DFT results

At the DFT-LDA level, triclinic AsSe₅F in P1 shows a directional harmonic mean hole mass ⟨1/m_h*⟩⁻¹ of 0.669 m₀.

According to DFT-LDA, monoclinic PbTi₄O₉ (lead titanium oxide) in C2 has a directional harmonic mean hole mass ⟨1/m_h*⟩⁻¹ of 2.743 m₀.

According to r2SCAN meta-GGA, trigonal SrInSiH in P3m1 has a directional harmonic mean hole mass ⟨1/m_h*⟩⁻¹ of 0.177 m₀.

According to DFT (PBEsol), monoclinic InGaBP₃ in Cm has a directional harmonic mean hole mass ⟨1/m_h*⟩⁻¹ of 0.226 m₀, a G_VRH of 57.51 GPa, a VRH Young's modulus of 143.3 GPa, a Poisson's ratio (Voigt–Reuss–Hill average) of 0.246 and a H_V (empirical estimate) of 8.683 GPa.

According to r2SCAN meta-GGA, orthorhombic CaMgSe₂ (calcium magnesium selenide) in Cmcm has a directional harmonic mean hole mass ⟨1/m_h*⟩⁻¹ of 0.438 m₀ and a maximum zone-centre vibrational frequency of the computational cell of 314.3 cm⁻¹.

At the MS-PBEl level, CaGeTe2 in P4/mmm (remark: doubtful) shows a directional harmonic mean hole mass ⟨1/m_h*⟩⁻¹ of 0.126 m₀.

At the r2SCAN meta-GGA level, tetragonal SrAgTeCl in P4/nmm shows a directional harmonic mean hole mass ⟨1/m_h*⟩⁻¹ of 0.570 m₀.

At the r2SCAN meta-GGA level, tetragonal Ga₄GeAs₂Se in I4̄2m shows a directional harmonic mean hole mass ⟨1/m_h*⟩⁻¹ of 0.125 m₀.

At the r2SCAN meta-GGA level, triclinic Li₂Sn₂BrCl₅ in P1 (remark: doubtful) shows a directional harmonic mean hole mass ⟨1/m_h*⟩⁻¹ of 2.734 m₀.

According to LAK, hexagonal RbBaP (rubidium barium phosphide) in P6₃/mmc has a directional harmonic mean hole mass ⟨1/m_h*⟩⁻¹ of 0.308 m₀.

According to optB88-vdW, MgCd3Te3Se in Pm has a directional harmonic mean hole mass ⟨1/m_h*⟩⁻¹ of 0.245 m₀.

At the SG4 level, tetragonal CsInS₂ (cesium indium sulfide) in I4̄m2 (remark: doubtful) shows a directional harmonic mean hole mass ⟨1/m_h*⟩⁻¹ of 1.256 m₀.